{"compound": "trigonal Ti10Sb7", "space_group": "P-31m", "method": "DFT-r2SCAN", "mean atoms-in-molecules (AIM) charge on Ti [e]": 1.07, "mean atoms-in-molecules (AIM) charge on Sb [e]": -1.53}
{"compound": "orthorhombic HfTi3Se", "space_group": "Pnma", "method": "DFT-r2SCAN", "Hf 5d electron count per atom (filled states)": 3.1, "Hf 5d-band center vs. EF (occupied states) [eV]": -1.54, "Ti 3d electron count per atom (filled states)": 3.0, "Ti 3d-band center vs. EF (occupied states) [eV]": -1.28, "Se 4p electron count per atom (filled states)": 4.5, "Se 4p-band center vs. EF (occupied states) [eV]": -5.96}
{"compound": "triclinic C7H7ClN2S", "space_group": "P-1", "method": "r2SCAN + spin-orbit coupling", "valence-band spin-splitting energy [meV]": 0.00, "valence-band spin-splitting constant [eV Å]": 0.00, "conduction band spin-splitting energy [meV]": 0.00, "spin-splitting coefficient αCB [eV Å]": 0.00}
{"compound": "orthorhombic Mg5In2Si2", "space_group": "Cmce", "method": "DFT-r2SCAN", "resistivity × MFP, worst axis [×10⁻¹⁶ Ω m²]": 40.0}